DFT results

crystal  space group  case  theory  E_vac − EF [eV]
(100) Be₄B surface  P4/nmm  8.3 Å slab  r2SCAN+D3(BJ)  4.9
MnFeNi2  R3m  (11-20) surface, 3.7 Å film  r2SCAN  3.9
Hf₂ZnC  -  (10-10) surface slab, roughly 8 angstroms thick, using the ordered phase's crystallographic axes, outermost zinc atoms replaced by indium  HSE06  4.0
(101) Sn₄SbAs₂ surface  I-42m  10.5 Å slab  LDA  4.5
(110) AgAs₂ surface  P2₁/c  11.9 Å slab  HSE06  5.2
VRu2Ga  Fm-3m  (110) surface, 6.3 Å film  r2SCAN  4.7
(101) NbAu₂Zn₃ surface  P4/mmm  11.1 Å slab  WC  4.6
Sc4FeCo3  I4/mmm  (100) surface, 8.7 Å film  HISS  3.9